{"compound": "LiAc2NpS6", "space_group": "P21/c, #14", "method": "r²SCAN", "formation energy per atom [eV atom⁻¹]": -2.05}
{"compound": "CrPa(AsO4)2", "space_group": "Cm, #8", "method": "r2SCAN+U", "formation energy per atom [eV atom⁻¹]": -2.10}
{"compound": "FrAu3", "space_group": "C2/m, #12", "method": "r²SCAN", "formation energy per atom [eV atom⁻¹]": -0.24}
{"compound": "Hf3RuPd2", "space_group": "P4/mmm, #123", "method": "r²SCAN", "formation energy per atom [eV atom⁻¹]": -0.69}
{"compound": "MnFe14Co", "space_group": "Cmmm, #65", "method": "r²SCAN", "formation energy per atom [eV atom⁻¹]": 0.00}
{"compound": "CaMn2As2", "space_group": "I4/mmm, #139", "method": "r²SCAN", "formation energy per atom [eV atom⁻¹]": -0.83}
{"compound": "Mn2Fe3V(PO4)6", "space_group": "R3, #146", "method": "r2SCAN+U", "formation energy per atom [eV atom⁻¹]": -2.30}
{"compound": "C10H6CdN12", "space_group": "I41/amd, #141", "method": "r2SCAN+rVV10", "formation energy per atom [eV atom⁻¹]": 0.13}
{"compound": "BaAgSb", "space_group": "P-6m2, #187", "method": "r2SCAN+rVV10", "formation energy per atom [eV atom⁻¹]": -0.89}
{"compound": "Mg2Zn2In3", "space_group": "Cmmm, #65", "method": "r²SCAN", "formation energy per atom [eV atom⁻¹]": -0.06}
{"compound": "SbPoBr", "space_group": "P3m1", "method": "r2SCAN+rVV10", "formation energy per atom [eV atom⁻¹]": -0.35}
{"compound": "BaRh5P3", "space_group": "Cmcm, #63", "method": "r²SCAN", "formation energy per atom [eV atom⁻¹]": -0.86}
{"compound": "VPd2Cu2", "space_group": "C2/m, #12", "method": "r²SCAN", "formation energy per atom [eV atom⁻¹]": -0.15}
{"compound": "LaTbNBr3", "space_group": "C2/m, #12", "method": "r2SCAN+rVV10", "formation energy per atom [eV atom⁻¹]": -2.18}
{"compound": "C11H11BrN2O2S", "space_group": "P-1, #2", "method": "r2SCAN+rVV10", "formation energy per atom [eV atom⁻¹]": -0.12}
{"compound": "NaTbP4O12", "space_group": "P21/c, #14", "method": "r²SCAN", "formation energy per atom [eV atom⁻¹]": -2.66}
{"compound": "magnesium fluoride", "space_group": "Imma, #74", "method": "r²SCAN", "formation energy per atom [eV atom⁻¹]": -3.67, "measured": "MgF2 (P42/mnm): formation enthalpy -1124.2 kJ/mol (298 K)"}
{"compound": "GdCdSn2", "space_group": "P4/mmm", "method": "r²SCAN", "formation energy per atom [eV atom⁻¹]": -0.46}
{"compound": "SrAu2In5", "space_group": "Immm, #71", "method": "r²SCAN", "formation energy per atom [eV atom⁻¹]": -0.43}
{"compound": "Ba2NiGe3", "space_group": "Fmmm, #69", "method": "r²SCAN", "formation energy per atom [eV atom⁻¹]": -0.58}
{"compound": "NaAu(SO4)2", "space_group": "P21/c, #14", "method": "r²SCAN", "formation energy per atom [eV atom⁻¹]": -1.29}
{"compound": "CoPdZn6", "space_group": "P4/mmm, #123", "method": "r²SCAN", "formation energy per atom [eV atom⁻¹]": -0.18}
{"compound": "Cs3Na2UCl9", "space_group": "P-3m1", "method": "r2SCAN+U", "formation energy per atom [eV atom⁻¹]": -2.20}
{"compound": "PbCuNiF6", "space_group": "C2/c", "method": "r2SCAN+U", "formation energy per atom [eV atom⁻¹]": -2.23}
{"compound": "ScCoSn", "space_group": "Cmcm, #63", "method": "r²SCAN", "formation energy per atom [eV atom⁻¹]": -0.42}
{"compound": "RbZnSbTe3", "space_group": "Cmcm", "method": "r2SCAN+rVV10", "formation energy per atom [eV atom⁻¹]": -0.60}
{"compound": "MgCuP", "space_group": "P4/nmm, #129", "method": "r²SCAN", "formation energy per atom [eV atom⁻¹]": -0.49}
{"compound": "Rb3Bi2PuTe6", "space_group": "C2/m, #12", "method": "r2SCAN+rVV10", "formation energy per atom [eV atom⁻¹]": -0.97}
{"compound": "Mn2TaAl", "space_group": "Fm-3m, #225", "method": "r²SCAN", "formation energy per atom [eV atom⁻¹]": -0.22}
{"compound": "MnInWO6", "space_group": "P42nm, #102", "method": "r2SCAN+U", "formation energy per atom [eV atom⁻¹]": -2.04}
{"compound": "TlCeI4", "space_group": "C2/m", "method": "r2SCAN+rVV10", "formation energy per atom [eV atom⁻¹]": -1.30}
{"compound": "Am2TiO3", "space_group": "Immm, #71", "method": "r2SCAN+U", "formation energy per atom [eV atom⁻¹]": -2.81}